| formula | method | separation between the metal and substrate slabs [Å] |
|---|---|---|
| CuAu(101) on a Ta2O5(100) (B-type pentoxide type) substrate | r2SCAN+rVV10 | 2.11 |
| Ag(111) on a BaWO4(101) (scheelite type) substrate | r2SCAN+rVV10 | 2.64 |
| Cu(001) on a LaAlO3(10−14) (rhombohedral perovskite type) substrate | r2SCAN+rVV10 | 1.75 |
| Cr(110) on a LaPO4(001) (monazite type) substrate | r2SCAN+rVV10 | 1.58 |
| Ir(111) on a V-ended V2AlC(0001) (211 MAX type) substrate | r2SCAN+rVV10 | 2.14 |
| Cu(001) on a SiC(11−20) (4H structure) substrate | r2SCAN+rVV10 | 1.75 |
| Mo(110) on Si3N4(0001) (α-silicon nitride structure) | r2SCAN+rVV10 | 1.50 |
| Ag(111) on Li3PO4(010) (lithiophosphate structure) | r2SCAN+rVV10 | 2.72 |
| Zn(0001) on a TiO2-ended SrTiO3(001) (cubic perovskite type) substrate | r2SCAN+rVV10 | 2.49 |
| Ir(001) on a SnO2-ended BaSnO3(001) (cubic perovskite type) substrate | r2SCAN+rVV10 | 2.08 |
| W(110) on Zr-ended SrZrO3(101) (orthorhombic perovskite structure) | r2SCAN+rVV10 | 1.75 |
| Sc(0001) on MgAl2O4(001) (spinel structure) | r2SCAN+rVV10 | 2.07 |
| Cu(001) on a TiO2(101) (rutile structure) substrate | r2SCAN+rVV10 | 1.73 |
| Pd(001) on a GeO2(0001) (quartz structure) substrate | r2SCAN+rVV10 | 2.66 |
| Hf(0001) on TiN(110) (rock salt structure) | r2SCAN+rVV10 | 1.85 |
| CuPd(110) on a Ga2O3(100) (β-gallia structure) substrate | r2SCAN+rVV10 | 2.30 |
| Fe(110) on a NaCl(110) (rock salt type) substrate | r2SCAN+rVV10 | 2.52 |
| Pd(111) on a ZrO2(110) (polar orthorhombic hafnia structure) substrate | r2SCAN+rVV10 | 2.06 |
| Rh(001) on an AlN(11−20) (wurtzite type) substrate | r2SCAN+rVV10 | 2.02 |
| TiN(001) on Al2O3(01−12) (corundum structure) | r2SCAN+rVV10 | 2.16 |
| Sb(0001) on a HfC(110) (rock salt type) substrate | r2SCAN+rVV10 | 1.65 |
| Ti(0001) on a BaO-ended BaZrO3(001) (cubic perovskite type) substrate | r2SCAN+rVV10 | 2.47 |
| Pb(001) on TiO2(101) (anatase structure) | r2SCAN+rVV10 | 2.46 |
| Fe(110) on LaAlO3(10−14) (rhombohedral perovskite structure) | r2SCAN+rVV10 | 1.56 |
| CuZn(110) on a Ga2O3(01−12) (corundum structure) substrate | r2SCAN+rVV10 | 1.75 |
| Pt(001) on TiO2-ended SrTiO3(001) (cubic perovskite structure) | r2SCAN+rVV10 | 2.10 |
| Nb(110) on HfO2(101) (tetragonal zirconia structure) | r2SCAN+rVV10 | 1.38 |
| Co(0001) on a MoB2(10−14) (rhombohedral MoB2 type) substrate | r2SCAN+rVV10 | 1.70 |
| Ag(111) on a GeO2(100) (rutile structure) substrate | r2SCAN+rVV10 | 2.43 |
| Sn(100) on a CeO2(110) (fluorite type) substrate | r2SCAN+rVV10 | 2.60 |
| Ni(001) on an Al2SiO5(001) (andalusite type) substrate | r2SCAN+rVV10 | 1.39 |
| In(101) on a ZnF2(100) (rutile type) substrate | r2SCAN+rVV10 | 2.57 |